Simulation summary

Crystal & Case & Theory & Remark & Result \\
\hline
a shorted capacitor of polar (Pca21) Hf0.5Zr0.5O2 (111) between Ru(0001) electrodes & 6 cation planes thick, ordered alloy, hcp Ru strained to fit the film, abrupt single-domain model, polarization counted from cubic fluorite, with 1 O removed for each outermost cation at its top interface & PBEsol with a finer k-mesh on r²SCAN+rVV10 geometries & not checked against measurements & energy difference between the two polarisation directions (upward minus downward) 0.25 J/m^2 \\
surface of dried amorphous SiO$_{2}$, with exposed Si atoms under strain and 1.4 free OH per square nanometre & surface Si atom (bonded to 3 O, and to C of the adsorbate; 1.3 Å below the adsorbate-free surface's top heavy atom) beside reacted hexafluorobutadiene (inserted into a surface Si-O bond), adsorbed at an areal density of 0.69/nm² & r²SCAN ΔSCF on r²SCAN+rVV10 geometries & its lab check passed, but had no case like this; one small patch, and a learned potential made the glass; the surface is metastable, as it has a lower form; other products may be lower & Si 2p3/2 core-electron binding energy (CEBE) from the adsorbate-free substrate's vacuum level on a scale anchored to one measured line 108.64 eV; Si 2p3/2 binding energy shift relative to the substrate peak -0.17 eV; initial-state contribution to the Si 2p3/2 core-level shift relative to the substrate peak 0.07 eV; final-state (screening) contribution to the Si 2p3/2 binding energy shift from the substrate line -0.24 eV \\